DFT results

- TiTaSi4 [F222], (110) surface, 4.1 Å film: r2SCAN meta-GGA work function 4.04 eV
- fcc Co: DFT-LDA net magnetic moment 1.53 μB/atom; vs expt.: saturation moment per atom 1.7 μB (fcc, approximate value)
- rhombohedral LiNaO$_6$Ta$_2$ [R3, #146], W$_{Ta}$ center (site 2 of 2), 1-in-8 replacement: DFT (PBE) (remark: doubtful) net spin moment of the cell 0.333 μB, largest spin moment on one atom 0.158 μB
- trigonal Al$_2$AsEuGa(11$\bar{2}$0) surface [P3m1, #156], 6.3 Å thick: DFT (PBEsol) net magnetic moment 1.38 μB/atom
- tetragonal Fe$_2$SeTe [P4mm, #99]: rev-vdW-DF2 net magnetic moment 0.87 μB/atom
- orthorhombic Cd$_2$HgS$_3$ [Cmc2$_1$, #36]: DFT (PBEsol) energy of mixing from CdS and HgS in the P63mc structure 2.999 meV/atom
- orthorhombic As$_3$Ga$_5$P$_2$ [Imm2, #44]: DFT (PBEsol) hole mass (harmonic mean over directions) 0.136 m_e, shear modulus (Hill average) 47.17 GPa, Young's modulus (Hill average) 117.1 GPa, Poisson's ratio (Hill average) 0.241, Vickers hardness (empirical estimate) 7.122 GPa
- hexagonal SSeTi [P6$_3$mc, #186]: PBE+D3(BJ) formation energy -1.13 eV/atom